DFT results

crystal & space group & case & functional & result & expt. \\
\hline
Mn$_{24}$ClF$_{47}$ & P1 & - & r2SCAN+U & ρ 3.96 g/cm^3; energy relative to competing phases 6 meV per atom & - \\
La$_{8}$Hf$_{15}$Ir$_{16}$Zn & P$\bar{4}$m2 & non-spin-polarized & r²SCAN & ρ 12.95 g/cm^3; energy of cohesion 6.94 eV atom⁻¹; electronic density of states at the Fermi level N(E$_{F}$) 0.833 per eV per atom & - \\
Fe$_{5}$B$_{2}$ & Cmmm & - & r²SCAN & ρ 7.36 g/cm^3; energy relative to competing phases 22 meV per atom; energy of cohesion 5.28 eV atom⁻¹; electronic density of states at the Fermi level N(E$_{F}$) 0.35 per eV per atom & - \\
In8Al16O35(CO) & P1 & - & r²SCAN & ρ 5.28 g/cm^3; energy of cohesion 5.65 eV atom⁻¹ & - \\
Mg$_{3}$Nb$_{2}$O$_{8}$ & C2/m & - & r²SCAN & ρ 4.21 g/cm^3; energy relative to competing phases 47 meV per atom; energy of cohesion 6.08 eV atom⁻¹ & - \\
La4Mg3Ir2 & P2/m & - & r²SCAN & ρ 6.68 g/cm^3; energy relative to competing phases 36 meV per atom; energy of cohesion 4.37 eV atom⁻¹; electronic density of states at the Fermi level N(E$_{F}$) 0.64 per eV per atom & - \\
Ag$_{2}$InAlTe$_{4}$ & I$\bar{4}$ & - & r²SCAN & ρ 5.56 g/cm^3; energy relative to competing phases 0 meV per atom; energy of cohesion 3.01 eV atom⁻¹ & - \\
AgZn2GaS4 & I-4 & - & r²SCAN & ρ 4.42 g/cm^3; energy relative to competing phases 22 meV per atom; energy of cohesion 3.34 eV atom⁻¹ & - \\
HgSc16Ge7Se32 & P-43m, cubic & - & HSEsol & ρ 4.67 g/cm^3; energy relative to competing phases 82 meV per atom & - \\
La$_{2}$SnAs & R$\bar{3}$m & - & r2SCAN+rVV10 & ρ 6.12 g/cm^3; energy relative to competing phases 121 meV per atom; energy of cohesion 5.01 eV atom⁻¹; electronic density of states at the Fermi level N(E$_{F}$) 0.46 per eV per atom & - \\
Mo$_{5}$C$_{2}$ & C2/c & - & r²SCAN & ρ 9.23 g/cm^3; energy relative to competing phases 51 meV per atom; energy of cohesion 6.26 eV atom⁻¹; electronic density of states at the Fermi level N(E$_{F}$) 0.60 per eV per atom & - \\
CaGaP & P4/nmm & - & r²SCAN & ρ 3.33 g/cm^3; energy relative to competing phases 122 meV per atom; energy of cohesion 3.60 eV atom⁻¹; electronic density of states at the Fermi level N(E$_{F}$) 0.19 per eV per atom & - \\
Ca$_{2}$Ni$_{3}$ & Cmce & - & r²SCAN & ρ 4.80 g/cm^3; energy relative to competing phases 9 meV per atom; energy of cohesion 3.73 eV atom⁻¹; electronic density of states at the Fermi level N(E$_{F}$) 0.49 per eV per atom & - \\
Sc$_{3}$TeS & P2$_{1}$/m & - & r²SCAN & ρ 4.61 g/cm^3; energy relative to competing phases 94 meV per atom; energy of cohesion 4.77 eV atom⁻¹; electronic density of states at the Fermi level N(E$_{F}$) 0.65 per eV per atom & - \\
2H-TaSe$_{2}$ & - & - & optB88-vdW & ρ 8.22 g/cm^3; energy relative to competing phases -61 meV per atom; electronic density of states at the Fermi level N(E$_{F}$) 0.95 per eV per atom & density 8.66 g/cm³ (2H) \\
Ca$_{3}$Pb$_{2}$O$_{7}$ & Cmc2$_{1}$ & - & r²SCAN & ρ 6.32 g/cm^3; energy relative to competing phases 43 meV per atom; energy of cohesion 4.80 eV atom⁻¹ & - \\